Q: What does r²SCAN+rVV10 give for Tl₄OBrCl (space group P2₁/m, monoclinic)?
A: The mean Tl Bader volume is 31.0 Å³, the mean O Bader volume is 15.3 Å³, the mean Br Bader volume is 36.3 Å³ and the mean Cl Bader volume is 30.1 Å³.

Q: What does r2SCAN give for K₃SeF₇ (space group P4/mbm, tetragonal)?
A: The mean K Bader volume is 19.8 Å³, the mean Se Bader volume is 9.3 Å³ and the mean F Bader volume is 15.8 Å³.

Task: estimate the r²SCAN+rVV10 result for C₁₈H₁₄N₂ (space group P2₁, monoclinic).
Answer: mean C Bader volume 10.3 Å³, mean H Bader volume 6.1 Å³ and mean N Bader volume 14.6 Å³

Task: estimate the r2SCAN result for BaCo₄Sn₆ (space group I4̄2m, tetragonal).
Answer: mean Ba Bader volume 23.4 Å³, mean Co Bader volume 14.3 Å³ and mean Sn Bader volume 23.1 Å³

Q: What does r2SCAN give for Y₃AgGa₃ (space group C2/m, monoclinic)?
A: The mean Y Bader volume is 17.5 Å³, the mean Ag Bader volume is 24.6 Å³ and the mean Ga Bader volume is 27.1 Å³.

Task: estimate the r2SCAN result for BaLa₂MgCo (space group P4/mmm, tetragonal).
Answer: mean Ba Bader volume 35.9 Å³, mean La Bader volume 33.4 Å³, mean Mg Bader volume 18.9 Å³ and mean Co Bader volume 38.6 Å³

Q: What does r²SCAN+rVV10 give for C16H15N3O4 (space group P-1)?
A: The mean C Bader volume is 9.5 Å³, the mean H Bader volume is 5.5 Å³, the mean O Bader volume is 17.1 Å³ and the mean N Bader volume is 11.1 Å³.

Task: estimate the r2SCAN result for Mn5Ga6 (space group C2/m).
Answer: mean Mn Bader volume 12.9 Å³ and mean Ga Bader volume 16.8 Å³

Task: estimate the r2SCAN result for Ca₂Cu₅Zn₅ (space group Pmmm, orthorhombic).
Answer: mean Ca Bader volume 13.6 Å³, mean Cu Bader volume 15.8 Å³ and mean Zn Bader volume 16.7 Å³

Task: estimate the r2SCAN result for CuAgZn₂ (space group P4/mmm, tetragonal).
Answer: mean Cu Bader volume 13.0 Å³, mean Ag Bader volume 17.4 Å³ and mean Zn Bader volume 12.7 Å³

Q: What does r2SCAN give for ZrPd₅Au₆ (space group Immm, orthorhombic)?
A: The mean Zr Bader volume is 12.2 Å³, the mean Pd Bader volume is 15.7 Å³ and the mean Au Bader volume is 18.0 Å³.

Task: estimate the r²SCAN+rVV10 result for C₁₈H₁₂N₄ (space group P1̄, triclinic).
Answer: mean C Bader volume 10.3 Å³, mean H Bader volume 6.9 Å³ and mean N Bader volume 19.2 Å³